{"compound": "trigonal Nb₃TiZr₂N₆", "space_group": "P3m1, no. 156", "method": "HSE06", "density of states within about 0.4 eV of the Fermi energy [states/eV per atom]": 0.272}
{"compound": "monoclinic Pd₈MgCa₃", "space_group": "Cm, no. 8", "method": "optB88-vdW", "density of states within about 0.4 eV of the Fermi energy [states/eV per atom]": 0.534}
{"compound": "Hf2Ti4PdSb", "space_group": "Pm", "method": "r2SCAN", "density of states within about 0.4 eV of the Fermi energy [states/eV per atom]": 1.017, "modulus of rigidity (Hill average) [GPa]": 61.37, "polycrystalline Young's modulus (Hill) [GPa]": 158.9, "mixing enthalpy with respect to Pm-3 Ti₆PdSb and Pm-3 Hf₆PdSb [meV per atom]": 20.35, "Poisson's ratio (Voigt–Reuss–Hill average)": 0.295, "longitudinal sound velocity v_l (polycrystalline) [km s⁻¹]": 4.865}
{"compound": "tetragonal RhIr₂Nb", "space_group": "P4/mmm, no. 123", "system": "Nb-site Ta, 12.5% Ta doping", "method": "OFR2", "density of states within about 0.4 eV of the Fermi energy [states/eV per atom]": 0.467}
{"compound": "orthorhombic SnGaAg₁₄", "space_group": "Amm2, no. 38", "system": "neutral Ag vacancy (site 2 of 7), 32-atom host supercell", "method": "HSE06", "density of states within about 0.4 eV of the Fermi energy [states/eV per atom]": 0.259}
{"compound": "MnFeSi2", "space_group": "Fm-3m", "method": "r2SCAN", "density of states within about 0.4 eV of the Fermi energy [states/eV per atom]": 0.715}
{"compound": "tetragonal GaZn₂Pd₄Mg", "space_group": "P4/mmm, no. 123", "method": "HSE06", "density of states within about 0.4 eV of the Fermi energy [states/eV per atom]": 0.249}
{"compound": "trigonal V₂Hf₃Se₉Te", "space_group": "P3m1, no. 156", "system": "vanadium-site Bi (next to 6 Se), sublattice concentration 1/6", "method": "vdW-DF-cx", "density of states within about 0.4 eV of the Fermi energy [states/eV per atom]": 0.370, "spin polarization near E_F [%]": 62.27, "net magnetic moment of the simulation cell (spin only) [Bohr magnetons]": 4.462, "max. atomic spin moment m_s [Bohr magnetons]": 1.355}
{"compound": "hexagonal ZnSc₄N₃", "space_group": "P6₃/mmc, no. 194", "system": "Zn-site Fe, 25% Fe doping", "method": "PBEsol", "density of states within about 0.4 eV of the Fermi energy [states/eV per atom]": 0.430, "max. atomic spin moment m_s [Bohr magnetons]": 2.309}
{"compound": "alpha′-InAg₃", "method": "LDA", "remark": "doubtful", "density of states within about 0.4 eV of the Fermi energy [states/eV per atom]": 0.326}
{"compound": "Sc6AsS5", "space_group": "C2/m", "system": "Ti substituting for Sc (site 2 of 2), 4.17% Ti", "method": "r2SCAN", "density of states within about 0.4 eV of the Fermi energy [states/eV per atom]": 0.496}
{"compound": "monoclinic Cu₃PdLa₃", "space_group": "C2, no. 5", "system": "La-site Ba (12-fold site), sublattice concentration 1/15", "method": "PBEsol", "density of states within about 0.4 eV of the Fermi energy [states/eV per atom]": 0.840}